Simulation summary

Crystal, Case, Functional, Remark, Result
2×1-reconstructed clean Ge(001) surface at −3.0% biaxial in-plane strain, "reaction BH3(g) → BH2* + H* (dissociative adsorption) at the two atoms of one dimer (bare Ge and bare Ge), 2.41 nm² supercell", r2SCAN+rVV10, other bonds change too, length of the new B-Ge bond in the product 1.98 Å; length of the new H-Ge bond in the product 1.55 Å
clean Si(001)-2×1, "reaction BH3(g) → BH2* + H* (dissociative adsorption; BH2 goes to the Ge atom and H to the Si atom) at the two atoms of one dimer (bare Si and bare Ge), 2.36 nm² cell", r2SCAN+rVV10, other bonds change too, length of the new B-Ge bond in the product 1.98 Å; length of the new H-Si bond in the product 1.50 Å